Calculated properties

Crystal & Symmetry & System & Method & Remark & Result \\
\hline
ZnPtGe & P4/nmm & - & r2SCAN & - & EFG tensor eigenvalue Vzz for Pt -23.6 ×10²¹ V/m²; EFG asymmetry parameter η at the Pt site 0.00 \\
ZnY2Ca & P4mm & - & r2SCAN & - & average QTAIM charge of Y 0.25 e \\
AuCuCaSi2 & I-4m2 & recoil-free γ-ray resonance absorption by gold-197 & r2SCAN & - & ΔEQ(Au) -0.48 mm/s; EFG tensor eigenvalue Vzz for Au -4.51 ×10²¹ V/m²; EFG asymmetry parameter η at the Au site 0.00 \\
Sn3Fe2Mn & Cmmm & - & r2SCAN+SOC & - & magnetocrystalline anisotropy energy per unit volume 0.28 MJ/m³; MCA energy 0.065 meV per magnetic atom; anisotropy field 0.89 T; dimensionless magnetic hardness (κ) 0.75; theoretical maximum energy product 125 kJ/m³ \\
PtCu5 & Cm & - & r2SCAN & - & EFG tensor eigenvalue Vzz for Pt -15.3 ×10²¹ V/m²; EFG asymmetry parameter η at the Pt site 0.28 \\
BaPt2In & R-3m & - & r2SCAN & - & EFG tensor eigenvalue Vzz for Pt 22.8 ×10²¹ V/m²; EFG asymmetry parameter η at the Pt site 0.00 \\
FeMnSrP2 & I-4m2 & - & r2SCAN+SOC & - & magnetocrystalline anisotropy energy per unit volume -0.51 MJ/m³; MCA energy -0.15 meV per magnetic atom \\
MgCu2SiSe3S & Cm & - & r2SCAN & - & RMS atomic displacement (S, a axis, 298 K) 0.095 angstrom; √⟨u_b²⟩ of S at 298 K 0.102 angstrom; rms displacement of S along c at 298 K 0.089 angstrom \\
CuDyS2 & Pnma & - & GW (G0W0 from r2SCAN) & 4f levels left out & calculated smallest direct band-gap energy Eg,dir 2.84 eV \\
CuPt2Pd6 & C2/m & - & r2SCAN & - & EFG tensor eigenvalue Vzz for Pt -1.95 ×10²¹ V/m²; EFG asymmetry parameter η at the Pt site 0.26 \\
IrLaBa & P-3m1 & - & r2SCAN+rVV10 & - & EFG tensor eigenvalue Vzz for La -2.00 ×10²¹ V/m² \\
CaGe(BO3)2 & R-3 & Sb on Ge's site, in the growth that favours it most & r2SCAN with HSE06 band edges & - & midgap formation energy 0.38 eV \\